With GFN1-xTB (tight binding), we obtain for SbB₅N₆ (Amm2) (remark: without LO-TO splitting) a highest optical phonon frequency at Γ of 1546 cm-1. Calculations on HfZrV₂S₈ (P2/m) (spin-unpolarized) with LDA (remark: doubtful) yield a near-Fermi-level density of states (DOS, window half-width ≈ 0.4 eV) of 0.580 states/eV per atom. With PBE, we obtain for beta-SrCN₂ a low-frequency dielectric constant of 8. Calculations on K₃PS₄ (I-42m) with PBE yield a heat of formation of -0.9 eV/atom. Calculations on HfWSiPd (Pmmm) with r2SCAN yield an atomic volume of 16 Å³ per atom. Calculations on Al₃B₅N₈ (P3m1) (under an applied pressure of 3 GPa) with r2SCAN yield a near-Fermi-level density of states (DOS, window half-width ≈ 0.4 eV) of 0.161 states/eV per atom. Calculations on NaLi₃H₄ (Pmmm) (ε_biax = +1.5% in the (100) plane, all other strains zero) with LDA yield a m_h* (harmonic average over directions) of 0.623 m_0. Calculations on Ag3Bi (Pmm2) (on the lattice of Ag3Sb) with r2SCAN yield an average nearest-neighbor distance of 2.908 Å and a mean Bi-site bond distance (CN = 12) of 3.060 Å. Calculations on Ta₃Nb₂C₅ (R-3m) (+2% strain applied along the [11-20] axis) with RPBE yield a near-Fermi-level density of states (DOS, window half-width ≈ 0.2 eV) of 0.335 states/eV per atom. With r2SCAN, we obtain for SrAl₂TiO₆ (R32) (under an applied pressure of 5 GPa) an atomic volume of 10 Å³ per atom. Calculations on CuBiNF (P3m1) with HSEsol yield a calculated direct gap E_g,dir of 1.396 eV. Calculations on NiCu2Al (P2/m) with PBE yield a heat of formation of -0.2 eV/atom.